DFT results

| Formula | Symmetry | Case | Theory | Result |
|---|---|---|---|---|
| InAlPSb | P3m1 | cell parameters taken from InGaPSb | WC | N(E) within ~0.2 eV of E_F 0.088 states/eV per atom |
| WTaS4 | P-6m2 | - | PBEsol | N(E) within ~0.2 eV of E_F 0.388 states/eV per atom |
| Ag | Fm-3m | - | revPBE+D3(BJ) | N(E) within ~0.2 eV of E_F 0.257 states/eV per atom; average electron speed at the Fermi level 14.49 10⁵ m/s |
| IrRh2NiAl4 | Pmm2 | - | LDA | N(E) within ~0.2 eV of E_F 0.415 states/eV per atom |